DFT results

## reaction Mo(CH2CHCH2)Cp(CO)2* → Mo(CH2CHCH2)Cp(CO)* + CO* on Mo(321)
optB88-vdW//rev-vdW-DF2 results
remark: the same calculation in rev-vdW-DF2 missed its lab check
transition-state energy relative to the gas-phase reactant: -4.72 eV

## reaction Ru(C6H6)(chd)* → Ru(chd)* + C6H6* on Ru(10-15) precovered with 5.9 O per nm², 1.69 nm² cell, chd: 1,3-cyclohexadiene
rev-vdW-DF2 results
remark: this method missed its lab check on clean surfaces' barriers; the layer rearranges into a higher form than its reference, and a lower one may exist; the search may have missed a lower arrangement of the layer
transition-state energy relative to the gas-phase reactant: -2.93 eV